Simulation summary

Calculations on Ge (Fd-3m) with Te on 0.463% of the Ge sites (2.0×10²⁰ cm⁻³) (periodic array of neutral dopants, at the undoped r2SCAN lattice, no spin-orbit coupling, conduction band edge taken at L) with TASK on r2SCAN geometries (remark: not checked against measurements; its carriers are neither clearly free nor bound) yield a dopant-induced VB edge shift (host-core reference) of -0.032 eV, a Bloch spectral weight of the VB edge of 99 %, an atom-projected weight of Te at the valence band edge E_V of 0.6 %, a valence band edge spin splitting (minority minus majority) of 0.003 eV, a CBM energy of the doped crystal relative to the pristine CBM, after alignment at the host cores of -0.060 eV and an unfolded spectral weight of the conduction band minimum of 92 %. Calculations on tetragonal Zr-Ni-Al compound ZrNi₂Al₅ (I4/mmm) (r2SCAN-optimized geometry) with r2SCAN + spin-orbit coupling yield an average Fermi velocity of 6.00 ×10⁵ m/s. With PBE0-D3(BJ) on r2SCAN+rVV10 geometries, we obtain for one H2 molecule in silicon oxycarbide (amorphous, 9 at% C, 0 at% H, model formula Si₄₂C₁₀O₆₄) (single-cell bottleneck in a ring containing 6 silicon, 1 carbon and 5 oxygen atoms, center-to-nearest-atom distance 1.72 Å in the pristine glass, closest approach 2.18 Å between H and O) (remark: not checked against measurements; the glass is a bond-switching model) a percolation barrier for permeation through the glass, measured from the free gas of 0.93 eV and a diffusion energy barrier ΔE_diff (top of the easiest pathway through the glass, with the lowest-energy site as zero) of 1.08 eV. Calculations on gaseous SbMe2(SH) with PBE0-D3(BJ) yield a dipole moment of 1.74 D, a highest occupied molecular orbital (HOMO) energy of -6.89 eV, a calculated HOMO-LUMO energy gap of 6.02 eV, a zero-point correction of 214.2 kJ mol⁻¹, a standard molar entropy at 298 K of 373 J/(mol K) and an ω of the strongest IR band (harmonic) of 527 cm⁻¹. Calculations on the reaction Si-N + H2O → Si-OH + H-N of one molecule with one Si-N bond in a-Si₄O₅N₂ (one typical site, r(Si–N) = 1.73 Å, CN of attacked Si = 2 O + 2 N, CN of leaving N = 3 Si, θ(Si–N–Si) = 131°, 131° from the reacting bond) with r2SCAN+rVV10 (remark: this method missed its lab check on reaction energies; a learned potential made the glass; the attacked bond doesn't fully break) yield a Δ_rE relative to the infinitely separated molecule and glass, negative if exoergic of 0.20 eV. With r2SCAN with HSE06 band edges, we obtain for Re replacing Si (Re_{Si}) in alpha-quartz silica (under the most favourable growth conditions for the dopant, Δμ_Re = 0 eV and Δμ_Si = -4.13 eV relative to the elemental phases) (remark: an unsure finite-size correction; not checked against measurements) a formation energy at the VBM for charge state +3 of -1.87 eV, a formation energy at the VBM for charge state +2 of -1.90 eV and a formation energy at the VBM for charge state -3 of 23.71 eV. With r2SCAN meta-GGA, we obtain for an In atom (bonded to 6 O at 2.10 to 2.60 Å) in amorphous In-Ga oxide (In:Ga = 3:1) (defect-free, quenched sample 2) (remark: such values missed their lab check, which had only other elements; a learned potential made the glass) a nuclear quadrupole interaction constant C_Q(¹¹⁵In) of 229 MHz and an EFG tensor asymmetry of 0.51. With DD-PBE0 + transition-state theory with r2SCAN prefactors, we obtain for an interstitial H2 molecule in amorphous In-Ga-Zn oxide (In:Ga:Zn = 4:1:1) (mean over sites beside voids) (remark: a learned potential made the glass; not checked against measurements) a log10 of the rate per second for H₂ converting to one H on a metal site and a hydroxyl, lowest-barrier path, charge 0, at 100 °C of 6.1, a log10 of the rate per second for H₂ converting to one H on a metal site and a hydroxyl, lowest-barrier path, charge 0, at 250 °C of 7.8 and a log10 of the rate per second for H₂ converting to one H on a metal site and a hydroxyl, lowest-barrier path, charge 0, at 400 °C of 8.8. With transition-state theory on PBEsol with r2SCAN+rVV10's prefactor, we obtain for a lone cobalt adatom on a pseudomorphic Zn monolayer film on Cu(111) (remark: not checked against measurements; the added element's arrangement is assumed; only a scale, as the barrier is under 3 kT) a site-to-site jump frequency per path along the easiest direction at 25 °C of 2.5e+11 s⁻¹, a site-to-site jump frequency per path along the easiest direction at 100 °C of 4e+11 s⁻¹, a site-to-site jump frequency per path along the easiest direction at 250 °C of 7e+11 s⁻¹ and a site-to-site jump frequency per path along the easiest direction at 400 °C of 9.5e+11 s⁻¹. Calculations on the Cr interstitial (Crᵢ) in α-silicon nitride (atoms exchanged with reservoirs of the pure elements) with rev-vdW-DF2 with HSE06 band edges (remark: a lower state may be missing; not checked against measurements) yield a defect formation energy with E_F halfway between the VBM and CBM of 3.25 eV and a preferred defect charge q with the electron chemical potential at mid-gap of 1 e. With one-shot HSE06 on r2SCAN+rVV10 orbitals and geometries, we obtain for a free-standing β-Ga₂O₃ (100) slab (C2/m phase) with 2 cation layers (bare slab, Miller indices for a 12.2 × 3.0 × 5.8 Å cell) (remark: not checked against measurements; the k-mesh can miss a band edge) an IP (average of both sides) of 8.18 eV, a depth of the conduction band minimum below the vacuum level, averaged over both faces of 4.20 eV and a calculated E_g (counting any surface states) of 4.0 eV. Calculations on gaseous CrCl4⁺ (doublet, cation of: chromium tetrachloride) with ωB97X-D3(BJ) yield a Hirshfeld charge q(Cr) of 0.61 e, a Hirshfeld charge per Cl atom of 0.10 e, an integrated spin density on the Cr atom (Hirshfeld partitioning) of 1.01 and a Hirshfeld spin density on each chlorine atom of 0.00. Calculations on hydrogen at an interstitial site near the junction of monoclinic-phase HfO₂(001) and amorphous SiO₂ (inside the monoclinic HfO₂ layer, 5.6 Å away from interface 2, 1-fold coordinated by O at charge +1 and 3-fold by Hf at charge -1) with HSE06 hybrid DFT (remark: one site in one model; the H stays a proton, with its electrons on the stack's own atoms; its depth differs with its charge; this method missed its lab check) yield a U_eff = E(q+1) + E(q−1) − 2E(q) at q = 0 of -2.83 eV. Calculations on the gas-phase dissociative ionization e⁻ + IrCp(CO)(N2) → IrCp(CO) + N2⁺ + 2 e⁻ with PBE0-D3(BJ)//ωB97X-D3(BJ) (remark: not checked against measurements; a ground state's spin is unsure) yield a thermodynamic threshold energy at 0 K of 17.23 eV. Calculations on the polar o-phase of Hf₀.₅Zr₀.₅O₂ (Pca2₁) ((001) film, ε_xx = ε_yy = +1%, single SQS cell (Hf₁₆Zr₁₆O₆₄)) with HSE06 on r2SCAN+rVV10 geometries (remark: not checked against measurements) yield a calculated E_g of 5.7 eV. Calculations on gaseous ZnEt2(OH2) (name: aquadiethylzinc) with ωB97X-D3(BJ) yield a Hirshfeld charge q(Zn) of 0.43 e, a charge per ethyl group (Hirshfeld) of -0.27 e and a Hirshfeld charge on the aqua ligand of 0.12 e. Calculations on CH₂CC(ads) → CHCC(ads) + H(ads) on the Mo(111) surface with optB88-vdW//rev-vdW-DF2 (remark: not checked against measurements) yield a ΔE_r (each adsorbed species calculated separately) of 0.02 eV. With HSE06 hybrid DFT, we obtain for H_i in a-In₂O₃ (realization no. 7 of the 180-atom cell, electron chemical potential at the CBM, atomic reference ½H₂) (remark: a learned potential made the glass; not checked against measurements; includes a lasting rearrangement of the glass) a lowest formation energy over all sites for a hydroxyl next to two trapped electrons at charge -1 of 0.30 eV. With RPBE//rev-vdW-DF2, we obtain for the Langmuir–Hinshelwood reaction between Al(N(CH₃)₂)2* and NiCl₂* yielding Al(N(CH₃)₂)2Cl* and NiCl* on the Al/Ni-terminated NiAl(110) slab (remark: this method puts whole depositions too far uphill) a ΔE_r (each adsorbed species calculated separately) of -0.52 eV. Calculations on Cr replacing Ga (Cr_{Ga}) in rhombohedral ZnInGaO₄ (indium gallium zinc oxide) (R3m) with r2SCAN with HSE06 band edges (remark: this method missed its lab check on levels) yield a ZPL (h⁺ capture at q = 0) of 1.96 eV, a structural relaxation energy after a defect of charge 0 captures a hole of 0.96 eV, a mean phonon energy ħω for hole capture at q = 0 of 67 meV, a lower-bound estimate of the Huang–Rhys parameter S for hole trapping in charge state 0 of 14.4, a classical barrier height E_b for nonradiative h⁺ capture at q = 0 of 0.26 eV and a PL FWHM (300 K, hole capture, initial charge 0) of 0.64 eV. Calculations on an O atom (bonded to 3 Ga; 2.80 Å from the defect) at an O vacancy (charge 0; the missing O was bonded to 2 Ga and 2 Zn; nearest metals Zn at 1.6 Å, Ga at 1.6 Å, Zn at 2.2 Å, Ga at 2.3 Å and Ga at 3.2 Å) in amorphous oxide of Ga and Zn in the atomic ratio 5:1 with r2SCAN meta-GGA (remark: not checked against measurements; a learned potential made the glass; with the core hole its sign may differ) yield an initial-state O 1s core-level binding energy shift relative to the O average in the defect-free film of 0.90 eV and an O 1s binding energy shift in the initial-state approximation, relative to the same atom without the defect of 0.55 eV. Calculations on the reaction SiHN(CH3)2* → N(CH3)2* + SiH* on Co/Si-terminated CoSi(100) with harmonic transition-state theory on rev-vdW-DF2 (remark: this method missed its lab check on barriers) yield a log₁₀ of the forward rate constant k_f (s⁻¹) at 200 °C of 3.4, a log₁₀ of the forward rate constant k_f (s⁻¹) at 300 °C of 5.2, a log₁₀ of the forward rate constant k_f (s⁻¹) at 400 °C of 6.4 and a log10(k_rev/s⁻¹) at 300 °C, per site at unit coverages of 5.8. Calculations on a single Rh adatom on uncoated InP(110) with transition-state theory on HSE06//r2SCAN+rVV10 with r2SCAN+rVV10's prefactor (remark: the same calculation in r2SCAN+rVV10 missed its lab check on barriers; it lies within the top layers, so is no ordinary adatom) yield a site-to-site jump frequency per path along the easiest direction at 25 °C of 500000 s⁻¹, a site-to-site jump frequency per path along the easiest direction at 100 °C of 1.1e+07 s⁻¹, a site-to-site jump frequency per path along the easiest direction at 250 °C of 3.6e+08 s⁻¹ and a site-to-site jump frequency per path along the easiest direction at 400 °C of 2.5e+09 s⁻¹. With BEEF-vdW on rev-vdW-DF2 geometries, we obtain for an ordered monolayer of the thiol C18H38S (R-SH → RS* + ½ H2, R = octadecyl) on clean Ag(111) single-crystal surface (remark: not checked against measurements; without the metal adatoms that real thiolates bind; a small difference, which magnifies errors) a reaction energy per additional molecule as coverage goes from 3.97 to 4.63 nm⁻² (negative if favourable) of -1.8 eV and a reaction energy per additional molecule as coverage goes from 4.63 to 5.56 nm⁻² (negative if favourable) of -1.4 eV. Calculations on the reaction cyclo[CH(SiH)CHCHCHCH]* → (Cp)* + SiH* on Si-terminated TaSi₂(101̄2) with harmonic transition-state theory on optB88-vdW//rev-vdW-DF2 (remark: the same calculation in rev-vdW-DF2 missed its lab check on barriers) yield a log₁₀ of the forward rate constant k_f (s⁻¹) at 200 °C of 7.6, a log₁₀ of the forward rate constant k_f (s⁻¹) at 300 °C of 8.8, a log₁₀ of the forward rate constant k_f (s⁻¹) at 400 °C of 9.7 and a log10(k_rev/s⁻¹) at 300 °C, per site at unit coverages of 8.3. Calculations on zinc and zirconium co-doped GaN, hexagonal BN-like polymorph with planarity enforced, 16.7% and 16.7% of cation sites respectively (fully relaxed, single Ga₃₂Zn₈Zr₈N₄₈ SQS) with r2SCAN+rVV10 yield a volume per cation of 23.47 Å3 and a c-to-a ratio of 1.386. Calculations on T2-molybdenum borosilicide (r2SCAN-optimized geometry) with HSE06 hybrid DFT yield a ballistic-limit conductance per cross-sectional area, current crossing the (001) plane of 0.781 ×10¹⁵ S/m², a ballistic-limit conductance per cross-sectional area, current crossing the (100) plane of 0.653 ×10¹⁵ S/m², a ballistic-limit conductance per cross-sectional area, current crossing the (110) plane of 0.661 ×10¹⁵ S/m², a ballistic-limit conductance per cross-sectional area, current crossing the (101) plane of 0.716 ×10¹⁵ S/m² and a ballistic-limit conductance per cross-sectional area, current crossing the (111) plane of 0.699 ×10¹⁵ S/m². With RPBE//rev-vdW-DF2, we obtain for CH₃NCH₂ adsorbed on the TiSi₂ (131) facet terminated by silicon and titanium (C54 structure, a axis shortest, c axis longest) (remark: the same calculation in rev-vdW-DF2 missed its lab check) an adsorption energy E_ads (negative = bound) of -1.25 eV and a formation energy taking CH₄(g), NH₃(g) and H₂(g) as reference states of 2.07 eV. With DFT-LDA, we obtain for polar orthorhombic (Pca21) ZrO2 with La on 12.5% of the cation sites and compensating vacancies on 3.12% of the O sites (stress-free, one quasi-random Zr28La4O62 cell, single domain, axis 1 the long one and 3 along the polarization as counted from fluorite) (remark: not checked against measurements; the polar phase is strongly distorted) a d31 of 8.1 pm/V, a d32 of -2.5 pm/V, a d15 of 6.0 pm/V and a d24 of 18.4 pm/V. Calculations on Zn replacing Cu (Zn_{Cu}) in cuprite copper(I) oxide (charge +1, atom: Cu with 2 O at 1.83 Å, 2.9 Å from the defect) with r2SCAN ΔSCF (remark: such values missed their lab check, which had only other elements) yield a binding-energy shift of the Cu 2p photoemission peak from its position in the defect-free material of 0.74 eV, an initial-state component of the copper 2p XPS chemical shift, referenced to the defect-free host of 0.86 eV and a ΔE_B(Cu 2p) due to final-state effects (vs. the pristine host) of -0.12 eV. Calculations on polar orthorhombic (Pca21) Hf0.25Zr0.75O2 with uncompensated vacancies on 1.56% of the O sites (stress-free, one quasi-random Zr24Hf8O63 cell) with DFT-LDA (remark: not checked against measurements) yield an orientationally averaged static dielectric constant, clamped cell of 23.7, a mean optical dielectric constant of 5.68, a static relative permittivity ε_r along the long axis a at constant strain of 20.9, a strain-clamped static dielectric constant ε_bb of 25.8 and a static dielectric constant parallel to the polarization axis c at constant strain of 24.3. Calculations on aqueous [Ga(C4H5NO2)(OH)(H2O)4]²⁺ (octahedral, singlet, ligand bound by 1 carbonyl O, protonated at amide N; ligand, in any protonation state: succinimidate) with B3LYP-D4/C-PCM with 12 explicit outer waters yield a mean bond length from Ga to the ligand's carbonyl O of 2.091 Å, an average Ga–O distance to the hydroxo ligands of 1.897 Å, a mean gallium–oxygen distance for inner-sphere water ligands of 2.019 Å, a count of donated hydrogen bonds to outer-sphere water of 9 and a number of H-bonds accepted by the solute from the outer waters of 3.